At the r2SCAN level, the (100) surface plane of Pb₃CdS₄ (lead cadmium sulfide) [Imm2] (4.1 Å film) shows a surface formation energy of 0.21 J/m^2.
At the LDA level, the (110) surface plane of Ni-Al compound NiAl₄ [I4/mmm] (7.8 Å film) shows a surface formation energy of 1.50 J/m^2.